DFT results

| Crystal | Space group | Case | Functional | Remark | Result |
|---|---|---|---|---|---|
| Al6 As1 Bi2 Ti15 | #69 | cell parameters taken from Ti15In6Bi2As | rev-vdW-DF2 | - | density of states within about 0.4 eV of the Fermi energy 1.029 states/eV per atom |
| Co1 Ru5 Ta2 | #123 | - | BEEF-vdW | - | calculated bandgap 0.00 eV |
| Cd1 Cu1 La3 Si2 Zn2 | #38 | - | PET-MAD-S 1.6 (machine-learned potential) | - | bulk modulus B 62 GPa |
| Cu11 Rh1 | #12 | - | GGA-PBEsol | - | Debye temperature Θ_D from the average sound velocity 365.2 K |
| In1 O3 V1 | #194 | - | GGA-PBEsol | - | volume 12.1 Å3/atom |
| MgNbCu4 | F-43m | - | MS0 | - | density of states within about 0.2 eV of the Fermi energy 0.717 states/eV per atom |
| Al1 Ga2 N2 P1 | #44 | - | GAM | without LO-TO splitting | ω_max(Γ) 617 cm-1 |
| Co1 Ta1 | #11 | - | r²SCAN | - | v_t (polycrystal) 2.682 km/s; Debye temperature Θ_D from the average sound velocity 370.3 K |